Crystal	System	Theory	Remark	Quadrupole coupling C_Q of ¹⁷O [MHz]
InGaZnO4 (amorphous)	O atom (bonded to 2 In and 1 Zn; to 2 In, 1 Ga and 1 Zn without the defect; 1.92 Å from the defect) at interstitial H (charge +1; as a hydroxyl; nearest metals Ga at 2.3 Å, Zn at 2.4 Å, Zn at 2.6 Å, In at 2.8 Å and In at 2.8 Å)	LAK on r2SCAN geometries	such values missed their lab check; a learned potential made the glass; includes a lasting rearrangement of the glass	4.73